Relaxed structures from a DFT study of the reaction SiH3CH3* → CH3* + SiH3* on Si-terminated NiSi2(111) precovered with 5.2 CH2CHCH2 per nm²

They can include metastable forms and reference structures, such as a clean host or a free molecule. Learned potentials proposed many of the starting structures, and made any amorphous part.

A slab (C18H30Ni36Si72), relaxed in rev-vdW-DF2 with the first 54 atoms held:
156
Lattice="11.5344 0 0 -5.7672 9.9891 0 0 0 30" pbc="T T F"
Si 0 2.22 6
Si 3.845 2.22 6
Si 7.69 2.22 6
Si -1.922 5.55 6
Si 1.922 5.55 6
Si 5.767 5.55 6
Si -3.845 8.879 6
Si 0 8.879 6
Si 3.845 8.879 6
Ni 1.922 1.11 6.785
Ni 5.767 1.11 6.785
Ni 9.612 1.11 6.785
Ni 0 4.44 6.785
Ni 3.845 4.44 6.785
Ni 7.69 4.44 6.785
Ni -1.922 7.769 6.785
Ni 1.922 7.769 6.785
Ni 5.767 7.769 6.785
Si 0 0 7.57
Si 3.845 0 7.57
Si 7.69 0 7.57
Si -1.922 3.33 7.57
Si 1.922 3.33 7.57
Si 5.767 3.33 7.57
Si -3.845 6.659 7.57
Si 0 6.659 7.57
Si 3.845 6.659 7.57
Si 1.922 1.11 9.139
Si 5.767 1.11 9.139
Si 9.612 1.11 9.139
Si 0 4.44 9.139
Si 3.845 4.44 9.139
Si 7.69 4.44 9.139
Si -1.922 7.769 9.139
Si 1.922 7.769 9.139
Si 5.767 7.769 9.139
Ni 0 0 9.924
Ni 3.845 0 9.924
Ni 7.69 0 9.924
Ni -1.922 3.33 9.924
Ni 1.922 3.33 9.924
Ni 5.767 3.33 9.924
Ni -3.845 6.659 9.924
Ni 0 6.659 9.924
Ni 3.845 6.659 9.924
Si 0 2.22 10.709
Si 3.845 2.22 10.709
Si 7.69 2.22 10.709
Si -1.922 5.55 10.709
Si 1.922 5.55 10.709
Si 5.767 5.55 10.709
Si -3.845 8.879 10.709
Si 0 8.879 10.709
Si 3.845 8.879 10.709
Si -1.898 3.322 12.288
Si 1.972 3.314 12.3
Si 5.795 3.308 12.304
Si -3.815 6.638 12.287
Si 0.039 6.648 12.289
Si 3.889 6.637 12.296
Si -5.733 9.98 12.27
Si -1.898 9.978 12.292
Si 1.958 9.982 12.286
Ni 0.037 2.208 13.014
Ni -1.881 5.549 13.035
Ni -3.822 8.859 13.017
Ni 0.03 8.878 13.022
Ni 3.892 8.868 13.023
Ni 3.888 2.191 13.094
Ni 7.716 2.198 13.064
Ni 1.968 5.534 13.053
Ni 5.805 5.523 13.058
Si 1.945 1.09 13.821
Si 9.656 1.098 13.822
Si 0.04 4.425 13.805
Si 7.737 4.43 13.829
Si 5.805 7.741 13.827
Si -1.894 7.766 13.822
Si 1.96 7.765 13.772
Si 5.812 1.097 13.898
Si 3.886 4.425 13.867
Si 0.061 2.224 15.416
Si -3.832 8.841 15.427
Si 3.929 8.839 15.422
Si 0.035 8.871 15.426
Si 7.751 2.192 15.499
Si 2 5.548 15.541
Si 5.845 5.508 15.544
Si -1.851 5.571 15.472
Si 3.902 2.183 15.561
Ni 1.959 7.793 16.013
Ni 1.934 1.077 16.08
Ni 9.711 1.092 16.088
Ni 0.065 4.429 16.055
Ni 3.908 4.414 16.138
Ni 7.792 4.42 16.084
Ni 5.816 7.726 16.101
Ni -1.881 7.813 16.082
Ni 5.838 1.03 16.215
Si -1.821 3.317 16.906
Si 0.042 6.667 16.911
Si -5.724 9.942 16.884
Si 2.111 9.959 16.889
Si 1.943 3.296 16.96
Si 5.854 3.33 16.994
Si -3.755 6.656 16.959
Si 3.884 6.687 16.987
Si -2.01 9.983 16.978
H 0.036 9.008 17.965
C 5.871 0.108 18.15
C 7.284 0.276 18.68
C 4.505 0.486 18.688
H -0.839 5.545 18.83
C -0.012 6.279 18.808
H 2.538 7.654 18.776
H 4.361 1.561 18.854
C 1.865 3.14 18.896
C 6.159 3.427 18.922
C 7.7 6.636 18.881
C 3.446 7.045 18.884
H 7.6 1.282 18.98
H 7.169 3.87 18.972
H 0.909 5.727 19.037
H -4.309 8.792 18.972
H 6.749 6.12 19.094
H 0.799 1.257 19.227
H 2.828 2.68 19.162
H 6.229 2.417 19.335
H 1.874 4.154 19.32
H 4.953 5.211 19.33
H -3.035 5.99 19.285
H 3.145 6.074 19.306
C 0.735 2.335 19.418
H 3.91 9.769 19.373
C -3.847 7.977 19.544
H 1.772 9.541 19.468
H -1.599 9.912 19.573
C 5.194 4.222 19.719
C 4.44 7.733 19.743
H -1.187 7.909 19.671
C -0.257 7.353 19.801
C 4.562 9.062 19.887
C -0.344 2.808 20.057
H -0.459 3.87 20.288
H 5.14 7.1 20.298
H -1.136 2.14 20.399
H 5.323 9.481 20.547
C 0.528 7.644 20.846
C -3.403 8.234 20.778
C 4.609 3.819 20.852
H 1.46 7.108 21.042
H -3.48 9.235 21.21
H 4.808 2.832 21.28
H 3.909 4.459 21.393
H -2.952 7.458 21.403
H 0.259 8.436 21.549
